Simulation summary

Li₂CeBiSe₄ in P2/m, #10; r²SCAN; main component Vzz of the EFG tensor at Bi 2.21 ×10²¹ V/m²; ηQ(Bi) 0.03; absolute value of the nuclear quadrupole coupling constant of bismuth 22.6 MHz; position of the highest-frequency peak in the bismuth NQR spectrum 3.76 MHz